Simulation summary

Crystal  System  Method  Remark  Si 2p3/2 binding energy shift with respect to Si bound to 2 N and 2 C in gas-phase bis(dimethylamino)dimethylsilane [eV]  Initial-state part of the Si 2p3/2 shift (relative to Si bonded to 2 N and 2 C in gaseous SiMe2(NMe2)2) [eV]  Final-state (screening) part of the Si 2p3/2 shift (relative to Si bonded to 2 N and 2 C in gaseous SiMe2(NMe2)2) [eV]
fluorinated m-HfO2(001) with 7.6 bridging F/nm²  Si atom (bonded to 2 N and 2 C) of intact adsorbed SiMe2(NMe2)2, adsorbate coverage of 0.95 per nm²  r2SCAN ΔSCF on r2SCAN+rVV10 geometries  not checked against measurements; one of several forms of this termination; the surface is metastable, as it has a lower form  0.73  1.70  -0.97